Calculated properties

Formula	Space group	Functional	Bulk modulus [GPa]
monoclinic Sc₂Se₃	C2/m	GAM	48
Bi3SbSe2Te4	Pm	rVV10	34
rhombohedral Ir₄Bi₄TeSe₃	R3	optB88-vdW	107
trigonal K₃Lu₃SeS₅	P31m	PBEsol	46
monoclinic SnHfSi₂O₈	P2/m	PBEsol	248
Be2Zn2Se3Te	R3m	PET-OMAD-S (machine-learned potential)	63
orthorhombic NiSbSe	Pmn2₁	PET-OMat-S (machine-learned potential)	88
orthorhombic WSi₃C₄	Amm2	HSE06	228